{"formula": "epsilon-VO(PO₄)", "sg": "Cc", "case": "T/K = 300", "xc": "r2SCAN", "phonon frequency below which 50% of the heat is carried for a grain size of 100 nm [1/cm]": 90, "phonon frequency below which 90% of the heat is carried for a grain size of 100 nm [1/cm]": 356}
{"formula": "rhombohedral InCr₂VO₆", "sg": "R3", "case": "T/K = 300", "xc": "r2SCAN+U", "phonon frequency below which 50% of the heat is carried for a grain size of 100 nm [1/cm]": 95, "phonon frequency below which 90% of the heat is carried for a grain size of 100 nm [1/cm]": 268}
{"formula": "cubic Ba₂CaIrO₆", "sg": "Fm3̄m", "case": "T/K = 600", "xc": "r2SCAN", "phonon frequency below which 50% of the heat is carried for a grain size of 100 nm [1/cm]": 74, "phonon frequency below which 90% of the heat is carried for a grain size of 100 nm [1/cm]": 280}
{"formula": "monoclinic Zn₂Sn₃O₈", "sg": "C2/m", "case": "T/K = 600", "xc": "r2SCAN", "phonon frequency below which 50% of the heat is carried for a grain size of 100 nm [1/cm]": 72, "phonon frequency below which 90% of the heat is carried for a grain size of 100 nm [1/cm]": 193}
{"formula": "Sc2SiO5", "sg": "I41/amd", "case": "at 600 K", "xc": "r2SCAN", "phonon frequency below which 50% of the heat is carried for a grain size of 100 nm [1/cm]": 140, "phonon frequency below which 90% of the heat is carried for a grain size of 100 nm [1/cm]": 368}
{"formula": "tetragonal K₅AuO₂Te", "sg": "P4/mmm", "case": "T/K = 300", "xc": "r2SCAN+rVV10", "phonon frequency below which 50% of the heat is carried for a grain size of 100 nm [1/cm]": 49, "phonon frequency below which 90% of the heat is carried for a grain size of 100 nm [1/cm]": 124}
{"formula": "monoclinic Sr₄CrMoO₈", "sg": "C2/m", "case": "T/K = 600", "xc": "r2SCAN+U", "phonon frequency below which 50% of the heat is carried for a grain size of 100 nm [1/cm]": 84, "phonon frequency below which 90% of the heat is carried for a grain size of 100 nm [1/cm]": 409}
{"formula": "hexagonal Ba₃InCl₃F₆", "sg": "P6₃/m", "case": "T/K = 300", "xc": "r2SCAN", "phonon frequency below which 50% of the heat is carried for a grain size of 100 nm [1/cm]": 39, "phonon frequency below which 90% of the heat is carried for a grain size of 100 nm [1/cm]": 110}
{"formula": "tetragonal Cu₂InAlTe₄", "sg": "I4̄2m", "case": "T/K = 600", "xc": "r2SCAN+rVV10", "phonon frequency below which 50% of the heat is carried for a grain size of 100 nm [1/cm]": 39, "phonon frequency below which 90% of the heat is carried for a grain size of 100 nm [1/cm]": 90}
{"formula": "cubic HfNH", "sg": "F4̄3m", "case": "T/K = 600", "xc": "r2SCAN", "phonon frequency below which 50% of the heat is carried for a grain size of 100 nm [1/cm]": 127, "phonon frequency below which 90% of the heat is carried for a grain size of 100 nm [1/cm]": 423}
{"formula": "Zn2GeAs4", "sg": "Pnma", "case": "at 300 K", "xc": "r2SCAN", "phonon frequency below which 50% of the heat is carried for a grain size of 100 nm [1/cm]": 47, "phonon frequency below which 90% of the heat is carried for a grain size of 100 nm [1/cm]": 99}
{"formula": "tetragonal B₂AsP", "sg": "I4̄2d", "case": "T/K = 300", "xc": "r2SCAN", "phonon frequency below which 50% of the heat is carried for a grain size of 100 nm [1/cm]": 172, "phonon frequency below which 90% of the heat is carried for a grain size of 100 nm [1/cm]": 307}
{"formula": "orthorhombic SrB₅O₇F₃", "sg": "Cmc2₁", "case": "T/K = 300", "xc": "r2SCAN", "phonon frequency below which 50% of the heat is carried for a grain size of 100 nm [1/cm]": 84, "phonon frequency below which 90% of the heat is carried for a grain size of 100 nm [1/cm]": 571}
{"formula": "trigonal MgSnTeO₆", "sg": "P3̄1c", "case": "T/K = 300", "xc": "r2SCAN", "phonon frequency below which 50% of the heat is carried for a grain size of 100 nm [1/cm]": 103, "phonon frequency below which 90% of the heat is carried for a grain size of 100 nm [1/cm]": 257}
{"formula": "hexagonal Tl₃PO₄", "sg": "P6₃", "case": "T/K = 300", "xc": "r2SCAN", "phonon frequency below which 50% of the heat is carried for a grain size of 100 nm [1/cm]": 21, "phonon frequency below which 90% of the heat is carried for a grain size of 100 nm [1/cm]": 132}
{"formula": "orthorhombic La₃O₄Br", "sg": "Cmcm", "case": "T/K = 600", "xc": "r2SCAN", "phonon frequency below which 50% of the heat is carried for a grain size of 100 nm [1/cm]": 82, "phonon frequency below which 90% of the heat is carried for a grain size of 100 nm [1/cm]": 295}
{"formula": "MgFeP2O7", "sg": "P-1", "case": "at 300 K", "xc": "r2SCAN+U", "phonon frequency below which 50% of the heat is carried for a grain size of 100 nm [1/cm]": 82, "phonon frequency below which 90% of the heat is carried for a grain size of 100 nm [1/cm]": 264}
{"formula": "Th2N2S", "sg": "P-3m1", "case": "at 600 K", "xc": "r2SCAN", "phonon frequency below which 50% of the heat is carried for a grain size of 100 nm [1/cm]": 79, "phonon frequency below which 90% of the heat is carried for a grain size of 100 nm [1/cm]": 172}
{"formula": "Er2SiO4Se", "sg": "Pbcm", "case": "at 300 K", "xc": "r2SCAN", "phonon frequency below which 50% of the heat is carried for a grain size of 100 nm [1/cm]": 72, "phonon frequency below which 90% of the heat is carried for a grain size of 100 nm [1/cm]": 319}
{"formula": "vacancy-ordered double perovskite Cs2PtBr6", "sg": "Fm-3m", "case": "at 300 K", "xc": "r2SCAN+rVV10", "phonon frequency below which 50% of the heat is carried for a grain size of 100 nm [1/cm]": 27, "phonon frequency below which 90% of the heat is carried for a grain size of 100 nm [1/cm]": 48}
{"formula": "tetragonal CaMg₂SbN", "sg": "P4/mmm", "case": "T/K = 600", "xc": "r2SCAN", "phonon frequency below which 50% of the heat is carried for a grain size of 100 nm [1/cm]": 110, "phonon frequency below which 90% of the heat is carried for a grain size of 100 nm [1/cm]": 277}
{"formula": "monoclinic CaSnS₂", "sg": "P2₁/m", "case": "T/K = 300", "xc": "r2SCAN+rVV10", "phonon frequency below which 50% of the heat is carried for a grain size of 100 nm [1/cm]": 106, "phonon frequency below which 90% of the heat is carried for a grain size of 100 nm [1/cm]": 216}
{"formula": "α-Zr₂O(PO₄)₂", "sg": "C2/m", "case": "T/K = 600", "xc": "r2SCAN", "phonon frequency below which 50% of the heat is carried for a grain size of 100 nm [1/cm]": 77, "phonon frequency below which 90% of the heat is carried for a grain size of 100 nm [1/cm]": 293}
{"formula": "infinite-layer CaCuO₂", "case": "T/K = 600", "xc": "r2SCAN", "phonon frequency below which 50% of the heat is carried for a grain size of 100 nm [1/cm]": 153, "phonon frequency below which 90% of the heat is carried for a grain size of 100 nm [1/cm]": 332}
{"formula": "rhombohedral ordered Ba₀.₈Sr₀.₂Te", "sg": "R3̄m", "case": "T/K = 600", "xc": "r2SCAN+rVV10", "phonon frequency below which 50% of the heat is carried for a grain size of 100 nm [1/cm]": 53, "phonon frequency below which 90% of the heat is carried for a grain size of 100 nm [1/cm]": 87}
{"formula": "cubic Mg₆NiO₈", "sg": "Fm3̄m", "case": "T/K = 600", "xc": "r2SCAN+U", "phonon frequency below which 50% of the heat is carried for a grain size of 100 nm [1/cm]": 165, "phonon frequency below which 90% of the heat is carried for a grain size of 100 nm [1/cm]": 439}
{"formula": "rhombohedral AlRhF₆", "sg": "R3̄", "case": "T/K = 300", "xc": "r2SCAN", "phonon frequency below which 50% of the heat is carried for a grain size of 100 nm [1/cm]": 105, "phonon frequency below which 90% of the heat is carried for a grain size of 100 nm [1/cm]": 275}
{"formula": "monoclinic Sr₂Hf₃S₈", "sg": "C2/m", "case": "T/K = 600", "xc": "r2SCAN+rVV10", "phonon frequency below which 50% of the heat is carried for a grain size of 100 nm [1/cm]": 41, "phonon frequency below which 90% of the heat is carried for a grain size of 100 nm [1/cm]": 126}
{"formula": "orthorhombic CsDyCdTe₃", "sg": "Cmcm", "case": "T/K = 300", "xc": "r2SCAN+rVV10", "phonon frequency below which 50% of the heat is carried for a grain size of 100 nm [1/cm]": 34, "phonon frequency below which 90% of the heat is carried for a grain size of 100 nm [1/cm]": 86}
{"formula": "BiTeO4", "sg": "C2", "case": "at 300 K", "xc": "r2SCAN", "phonon frequency below which 50% of the heat is carried for a grain size of 100 nm [1/cm]": 50, "phonon frequency below which 90% of the heat is carried for a grain size of 100 nm [1/cm]": 413}
{"formula": "triclinic CuAl₃Se₅", "sg": "P1", "case": "T/K = 600", "xc": "r2SCAN", "phonon frequency below which 50% of the heat is carried for a grain size of 100 nm [1/cm]": 40, "phonon frequency below which 90% of the heat is carried for a grain size of 100 nm [1/cm]": 97}
{"formula": "triclinic V₂Si₄O₁₁", "sg": "P1̄", "case": "T/K = 600", "xc": "r2SCAN+U", "phonon frequency below which 50% of the heat is carried for a grain size of 100 nm [1/cm]": 72, "phonon frequency below which 90% of the heat is carried for a grain size of 100 nm [1/cm]": 481}